At the ωB97X-D3(BJ) level, the gas-phase oxidative addition Cu(hfac) + SiH4 → CuH(SiH3)(hfac) (hfac: hexafluoroacetylacetonate) (remark: a species has a lower, rearranged form; a species is a high-lying triplet, not what would really form) shows a ΔS<sub>rxn</sub> at 298 K and 1 bar of -105.8 J/(mol K) and a ZPE correction to ΔH<sub>rxn</sub> of -2.4 kJ/mol. At the ωB97X-D3(BJ) level, the insertion TiCl<sub>4</sub>(g) + SiF<sub>2</sub>(g) → Ti(SiClF<sub>2</sub>)Cl<sub>3</sub>(g) shows a ΔS<sub>rxn</sub> at 298 K and 1 bar of -147.8 J/(mol K) and a ZPE correction to ΔH<sub>rxn</sub> of 6.5 kJ/mol. According to ωB97X-D3(BJ), the gas-phase reaction Ru(chd)(CO)2 + HOSiH2OSiH2OH → RuH(OSiH2OSiH2OH)(chd)(CO)2 (second reactant: a molecular model of a pair of neighbouring silanols; surface modeled: silica; chd: 1,3-cyclohexadiene) (remark: the new group bends back onto the metal, which a surface may not allow) has a ΔS<sub>rxn</sub> at 298 K and 1 bar of -204.6 J/(mol K) and a ZPE correction to ΔH<sub>rxn</sub> of 2.0 kJ/mol. At the ωB97X-D3(BJ) level, gas-phase NH<sub>3</sub> activation by Co(CO)<sub>3</sub> through oxidative addition to yield CoH(NH<sub>2</sub>)(CO)<sub>3</sub> (remark: a species has a lower, rearranged form) shows a ΔS<sub>rxn</sub> at 298 K and 1 bar of -135.2 J/(mol K) and a ZPE correction to ΔH<sub>rxn</sub> of -0.1 kJ/mol. At the ωB97X-D3(BJ) level, the reaction of TiBr<sub>4</sub> with H<sub>2</sub>O<sub>2</sub> to form Ti(OOH)Br<sub>3</sub> and HBr in the gas phase shows a ΔS<sub>rxn</sub> at 298 K and 1 bar of 1.0 J/(mol K) and a ZPE correction to ΔH<sub>rxn</sub> of -9.2 kJ/mol. At the ωB97X-D3(BJ) level, the oxidative addition of SiH<sub>2</sub>Cl<sub>2</sub> to Ir(acac)(CO) to form Ir(SiH<sub>2</sub>Cl)(acac)Cl(CO) in the gas phase (acac: acetylacetonate) shows a ΔS<sub>rxn</sub> at 298 K and 1 bar of -174.2 J/(mol K) and a ZPE correction to ΔH<sub>rxn</sub> of 3.4 kJ/mol. At the ωB97X-D3(BJ) level, the addition reaction MoO<sub>2</sub>Cl<sub>2</sub> + HI → MoO(OH)Cl<sub>2</sub>I in the gas phase shows a ΔS<sub>rxn</sub> at 298 K and 1 bar of -135.7 J/(mol K) and a ZPE correction to ΔH<sub>rxn</sub> of 15.0 kJ/mol. According to ωB97X-D3(BJ), the gas-phase abstraction Ir(MeCp)(cod) + H → Ir(cyclo[C(CH2)CHCHCHCH])(cod) + H2 (cod: 1,5-cyclooctadiene) has a ΔS<sub>rxn</sub> at 298 K and 1 bar of 16.3 J/(mol K) and a ZPE correction to ΔH<sub>rxn</sub> of -9.8 kJ/mol. At the ωB97X-D3(BJ) level, the gas-phase reaction Hf(CH3)2Cp2 + Si(NH2)4 → Hf(CH3)(NH2)Cp2 + Si(CH3)(NH2)3 (second reactant: a molecular model of an amino group; surface modeled: silicon nitride) shows a ΔS<sub>rxn</sub> at 298 K and 1 bar of 20.4 J/(mol K) and a ZPE correction to ΔH<sub>rxn</sub> of 0.7 kJ/mol. At the ωB97X-D3(BJ) level, the gas-phase ligand-exchange reaction SnCl<sub>4</sub> + SiH<sub>2</sub>Cl<sub>2</sub> → SnHCl<sub>3</sub> + SiHCl<sub>3</sub> shows a ΔS<sub>rxn</sub> at 298 K and 1 bar of 7.5 J/(mol K) and a ZPE correction to ΔH<sub>rxn</sub> of -1.6 kJ/mol. At the ωB97X-D3(BJ) level, the formation of W(N(CH<sub>3</sub>)<sub>2</sub>)F<sub>5</sub> and SiH<sub>3</sub>F from WF<sub>6</sub> and SiH<sub>3</sub>N(CH<sub>3</sub>)<sub>2</sub> by gas-phase ligand exchange shows a ΔS<sub>rxn</sub> at 298 K and 1 bar of 7.2 J/(mol K) and a ZPE correction to ΔH<sub>rxn</sub> of -0.8 kJ/mol. At the ωB97X-D3(BJ) level, the gas-phase protolysis MoOF4 + HN(CH3)2 → MoO(N(CH3)2)F3 + HF shows a ΔS<sub>rxn</sub> at 298 K and 1 bar of -10.7 J/(mol K) and a ZPE correction to ΔH<sub>rxn</sub> of -9.4 kJ/mol. According to ωB97X-D3(BJ), the gas-phase reaction HfCpCl3 + Si(OH)(NH2)3 → Hf(OSi(NH2)3)Cl3 + CpH (second reactant: a molecular model of a silanol on nitride; surface modeled: silicon nitride) (remark: the new group bends back onto the metal, which a surface may not allow) has a ΔS<sub>rxn</sub> at 298 K and 1 bar of -17.5 J/(mol K) and a ZPE correction to ΔH<sub>rxn</sub> of -0.5 kJ/mol. At the ωB97X-D3(BJ) level, the metathesis reaction AlCl3 + Al(CH3)3 → Al(CH3)Cl2 + Al(CH3)2Cl in the gas phase shows a ΔS<sub>rxn</sub> at 298 K and 1 bar of 19.7 J/(mol K) and a ZPE correction to ΔH<sub>rxn</sub> of 1.9 kJ/mol. At the ωB97X-D3(BJ) level, the PtCl(CO)2 + SiCl4 abstraction channel of the gas-phase PtCl2(CO)2 + SiCl3 reaction shows a ΔS<sub>rxn</sub> at 298 K and 1 bar of 3.2 J/(mol K) and a ZPE correction to ΔH<sub>rxn</sub> of -2.5 kJ/mol. At the ωB97X-D3(BJ) level, the gas-phase reaction MoO2Br2 + SiCl(OSiH3)3 → MoO2BrCl + SiBr(OSiH3)3 (second reactant: a molecular model of a chloride; surface modeled: silica) shows a ΔS<sub>rxn</sub> at 298 K and 1 bar of -3.4 J/(mol K) and a ZPE correction to ΔH<sub>rxn</sub> of 0.1 kJ/mol. At the ωB97X-D3(BJ) level, the homogeneous gas reaction RhF<sub>6</sub> + SiH<sub>3</sub> → RhF<sub>5</sub> + SiH<sub>3</sub>F (abstraction route) shows a ΔS<sub>rxn</sub> at 298 K and 1 bar of 27.1 J/(mol K) and a ZPE correction to ΔH<sub>rxn</sub> of 7.7 kJ/mol. At the ωB97X-D3(BJ) level, the gas-phase reaction Mo(CO)5 + HOSiH2OSiH2OH → MoH(OSiH2OSiH2OH)(CO)5 (second reactant: a molecular model of a pair of neighbouring silanols; surface modeled: silica) (remark: the product's new H bridges the metal and a ligand's carbon) shows a ΔS<sub>rxn</sub> at 298 K and 1 bar of -182.1 J/(mol K) and a ZPE correction to ΔH<sub>rxn</sub> of -3.4 kJ/mol. At the ωB97X-D3(BJ) level, gas-phase SiH<sub>2</sub>Cl<sub>2</sub> activation by Co(CH<sub>2</sub>CHCH<sub>2</sub>)(CO)<sub>2</sub> through oxidative addition to yield Co(CH<sub>2</sub>CHCH<sub>2</sub>)(SiH<sub>2</sub>Cl)Cl(CO)<sub>2</sub> (remark: a species has a lower, rearranged form) shows a ΔS<sub>rxn</sub> at 298 K and 1 bar of -180.0 J/(mol K) and a ZPE correction to ΔH<sub>rxn</sub> of 7.9 kJ/mol. At the ωB97X-D3(BJ) level, the gas-phase oxidative addition IrCl3 + H2 → IrH2Cl3 (remark: a species has a lower, rearranged form) shows a ΔS<sub>rxn</sub> at 298 K and 1 bar of -116.7 J/(mol K) and a ZPE correction to ΔH<sub>rxn</sub> of 17.3 kJ/mol. According to ωB97X-D3(BJ), the reaction of MoO<sub>2</sub>F<sub>2</sub> with HCl to form MoO<sub>2</sub>ClF and HF in the gas phase has a ΔS<sub>rxn</sub> at 298 K and 1 bar of 4.1 J/(mol K) and a ZPE correction to ΔH<sub>rxn</sub> of 4.2 kJ/mol. At the ωB97X-D3(BJ) level, the gas-phase reaction HfCp2Cl2 + SiH3OH → Hf(OSiH3)CpCl2 + CpH (second reactant: a molecular model of a lone silanol, in its smallest model; surface modeled: silica) shows a ΔS<sub>rxn</sub> at 298 K and 1 bar of 34.5 J/(mol K) and a ZPE correction to ΔH<sub>rxn</sub> of -4.3 kJ/mol. According to ωB97X-D3(BJ), the gas-phase ligand-exchange reaction MoOF<sub>4</sub> + BH<sub>3</sub> → MoH(O)F<sub>3</sub> + BH<sub>2</sub>F has a ΔS<sub>rxn</sub> at 298 K and 1 bar of 29.4 J/(mol K) and a ZPE correction to ΔH<sub>rxn</sub> of 4.3 kJ/mol. According to ωB97X-D3(BJ), the gas-phase protolysis ScBr3 + HCl → ScBr2Cl + HBr has a ΔS<sub>rxn</sub> at 298 K and 1 bar of 11.8 J/(mol K) and a ZPE correction to ΔH<sub>rxn</sub> of -1.0 kJ/mol.